Calculated properties

SrCaNi₂B₂N₂ (space group P4/nmm, No. 129) | r2SCAN+rVV10 | shear modulus: 70 GPa | Young's modulus: 179 GPa
Sr4Au7 (space group R-3m) | r2SCAN+rVV10 | shear modulus: 18 GPa | Young's modulus: 50 GPa